{"compound": "ordered In0.5Al0.5P0.5Sb0.5", "space_group": "P3m1", "method": "HSE06 hybrid DFT", "theoretical band gap E_g [eV]": 0.59}
{"compound": "AlB5N6", "space_group": "Amm2", "method": "PBE+D3(BJ)", "theoretical band gap E_g [eV]": 2.54}